Computed values

[PBEsol+DMFT] LiAgCrO4 [I-4]: maximum long-time d-shell magnetic moment in the paramagnetic phase = 0.000 μB, largest instantaneous d-electron local moment = 1.687 μB